At the PBEsol on HSE06 geometries level, a N atom occupying an O lattice site next to an O-site vacancy in ferroelectric orthorhombic HfO$_{2}$ (charge 0, spin 1/2, on the O site with 3 Hf at a mean 2.10 Å and the O site with 4 Hf at a mean 2.18 Å, about C1 symmetry, nucleus: Hf with 6 O at 2.06 to 2.26 Å and 1 N at 2.14 Å, 6.39 Å from the atom with the most spin) (remark: hardly checked against measurements for such a metal; the electron may be partly the host's own; the orbital term is left out, and may be large; the isotropic part lacks core polarization) shows an isotropic ¹⁷⁷Hf hyperfine coupling a of 28.7 MHz and an axial ¹⁷⁷Hf hyperfine coupling b (A∥ = a + 2b) of 0.89 MHz.